Calculated properties

hybrid DFT (HSE06) predicts that a Zn vacancy with 2 added H near the amorphous HfO$_2$/amorphous InGaZn$_4$O$_7$ interface (2.2 Å into the a-InGaZn$_4$O$_7$ from interface 1) (remark: one site in one model; includes a wider rearrangement of the stack; not checked against measurements) has an E$_b$ (positive = bound) vs. 2 isolated interstitial H atoms 5.8 Å into a-InGaZn$_4$O$_7$, E$_F$ at the CBM of a-InGaZn$_4$O$_7$ of 1.63 eV.